DFT results

Q: What does r²SCAN give for tetragonal lithium aluminum titanium oxide LiAlTiO₄ (space group P4₁22, no. 91)?
A: The total magnetic moment per atom is 0.00 μ_B/atom.

Task: estimate the r2SCAN+rVV10 result for a (113)-oriented tetragonal CF₂O₄S surface (space group P4₂cm, no. 101).
Answer: surface energy γ 0.12 J m-2